Cr3Pd (Pm-3n)
functional: PBEsol
theoretical density: 8.973 g/cm3
mean NN distance: 2.366 Å
lattice constant a: 4.597 Å
mean Cr–neighbor distance (14 nearest neighbors): 2.671 Å

hafnium pentatelluride (HfTe5) (Cmcm), W substitutional on Hf, 1 in 6
functional: PBEsol
remark: doubtful: it includes the strain energy of another functional's geometry
ΔE_sub: 3.85 eV

CeAu4Zn2 (I4/mmm)
functional: MS-PBEl
remark: doubtful: the cell isn't fully relaxed
V/N: 18.2 A^3/atom

NaLiSeO4(100) slab (I-4), 7.9 Å film
functional: HSEsol
conduction band minimum below the vacuum level: 2.85 eV

Hf2PtS3Se3 (Cm)
functional: HISS
theoretical electronic band gap: 1.77 eV

InNiF6(10-10) slab (R-3), 5.8 Å film
functional: r²SCAN
conduction band minimum below the vacuum level: 8.58 eV

Hf4ZrS8Te2 (C2/m), nanosheet, 2 layers
functional: r2SCAN+D3(BJ)
conduction band minimum below the vacuum level: 5.00 eV

EuBi2O4Br (P4/mmm), Y substitutional on Eu, 1 in 4
functional: PBEsol
DOS within ~0.4 eV of EF: 0.507 states/eV per atom
spin polarisation near the Fermi level: 99.62 %
cell spin magnetic moment: 18 μ_B
largest local magnetic moment (spin contribution): 6.066 μ_B

MgPd4Sb (C2/m), neutral Pd on the Mg site, 36-atom cell, from the pure elements
functional: BEEF-vdW
remark: doubtful: it includes the strain energy of another functional's geometry
formation energy E_f: 1.02 eV

In3GaAs2Sb2 (Pmm2), Pb substitutional on In (site 2 of 2), 1 in 12
functional: HSE06
theoretical gap between the highest occupied and lowest unoccupied levels: 0.000 eV

In2Al3N5 (C2), (100) surface, 3.6 Å film
functional: r²SCAN
theoretical electronic band gap: 0.71 eV

Zr4V2C3N3 (P3m1), neutral C vacancy (site 2 of 3), 36-atom cell, from the pure elements
functional: TM
remark: doubtful: it includes the strain energy of another functional's geometry
formation energy E_f: 1.48 eV

Ca5InGa2 (Fmmm), neutral Ca-on-In antisite, 32-atom cell, from the pure elements
functional: r²SCAN
formation energy E_f: 2.44 eV

α-zinc orthovanadate, Te substitutional on Zn (site 1 of 2), 1 in 6
functional: r2SCAN+D3(BJ)-ATM
ΔE_sub: 4.92 eV

K5CoSeO2 (P4/mmm), neutral Se vacancy, 36-atom cell, from the pure elements
functional: r2SCAN+rVV10
formation energy E_f: 4.62 eV

HfTa2N (P4/nmm)
functional: HSE06
remark: doubtful: it includes the strain energy of another functional's geometry
E_form: -0.87 eV per atom

Pt3Al (P4/mbm), Bi substitutional on Pt (site 3 of 3), 1 in 24
functional: PET-OMAD-S (machine-learned potential)
remark: doubtful: a label or description may not fit the structure that was computed
ΔE_sub: 1.56 eV

MgY2Ga2 (P4/mbm)
functional: r²SCAN
V/N: 23.3 A^3/atom

Rh2CuAl8 (C2/m)
functional: OFR2
DOS within ~0.4 eV of EF: 0.297 states/eV per atom

CdZnO2 (P3m1), In substituting for Cd (site 2 of 3), 16.7% In
functional: TPSS
theoretical gap between the highest occupied and lowest unoccupied levels: 0.000 eV

Ta2Pt9Ag (P4/mmm), neutral Ta vacancy, 24-atom cell
functional: SCAN+rVV10
DOS within ~0.4 eV of EF: 0.673 states/eV per atom

BaCoGa4 (Pmma), Cu substitutional on Co, 1 in 4
functional: r²SCAN
ΔE_sub: 0.13 eV

Mg3PtPd2 (P4/mmm)
functional: r²SCAN
lattice constant a: 3.018 Å
unit-cell edge length c: 10.26 Å

Hf2GaBi3 (P-4m2)
functional: HSEsol
DOS within ~0.4 eV of EF: 0.356 states/eV per atom